First-principles data

r²SCAN+rVV10 gives the band of the O-H stretch of hydrogen-bonded OH bonded to Si (2 modes per cell) at the reacting site after the step O-H* + Si(nPr)(OMe)3 → O-Si(nPr)(OMe)2* + MeOH on amorphous SiO$_2$ slab bearing 4.1 OH per square nanometer of surface (simulation cell of 1.5 nm²) (remark: such values missed their lab check in r2SCAN+rVV10; one small patch, and a learned potential made the glass; the product may have lower forms; rough for a hydrogen-bonded group) a Morse estimate of the anharmonic vibrational wave number of 3172 cm^-1.